First-principles data

Compound	Symmetry	System	Theory	Calculated smallest valence-to-conduction band gap at the same k-point [eV]
Ga3AlB3N7	R3m	at 12 GPa	HSE06	4.979